DFT results

Crystal; Space group; System; Functional; Remark; γ_surf [J m-2]
Zn4CdS4Te (11-20); R3m; 4.0 Å thick layer; PBE+D3(BJ); doubtful: it includes the strain energy of another functional's geometry; 0.5
Zr3CN2 (001); I4/mmm; 14.0 Å thick layer; PET-OMat-S (machine-learned potential); -; 1.0
NaTl-type ZnLi (111); Fd-3m; 3.5 Å thick layer; DFT (PBEsol); -; 0.6
SrNi2As2; I4/mmm; (101) surface, 7.6 Å film; PET-OMat-S (machine-learned potential); -; 0.6
thortveitite-type scandium pyrosilicate (110); -; 5.1 Å thick layer; PET-OMat-S+D3(BJ) (machine-learned potential); -; 1.2
wurtzite AlAs; P63mc; (10-10) surface, 3.5 Å film; revPBE; doubtful: it includes the strain energy of another functional's geometry; 0.5
CuAgLa (11-20); P-6m2; 6.9 Å thick layer; DFT (PBE); -; 1.0
Ge2STe (010); Cm; 6.0 Å thick layer; DFT (PBEsol); -; 0.4